Computed values

Compound	Space group	System	Functional	Electronic density of states near the Fermi level (within about 0.2 eV) [states/eV per atom]
Mo2Si4TiZr	Pmm2, #25	+1% uniaxial strain along [001]	DFT (PBEsol)	0.616